## bare Rh(111), surface Rh atom (bonded to 9 Rh, and to S of the adsorbate; 0.1 Å above the adsorbate-free surface's top heavy atom; one of 2 alike) beside intact adsorbed SF4, coverage 1.01 per nm²
r2SCAN ΔSCF on r2SCAN+rVV10 geometries results
remark: its lab check passed, but had no case like this
Rh 3d5/2 core-electron binding energy (CEBE) from EF on a scale anchored to one measured line: 306.95 eV
EB(Rh 3d5/2) − EB(substrate Rh 3d5/2): -0.27 eV
Rh 3d5/2 BE shift from the substrate line (initial-state part only): -0.48 eV
Rh 3d5/2 final-state shift vs. the substrate line: 0.21 eV